Calculated properties

At the HISS level, Ga2NP (R3m) ((0001) in-plane biaxial strain of -1.5%) shows a calculated band gap of 0.00 eV.

According to HSE06, CdBeGe2As4 (I-42m) has a calculated band gap of 0.21 eV.

At the HSE06 level, PtSBr2 (P2_1/m) ((100) in-plane biaxial strain of +1%) shows a calculated band gap of 2.07 eV.

At the HSE06 level, Co2CaSiP (Fmm2) shows a calculated band gap of 0.00 eV.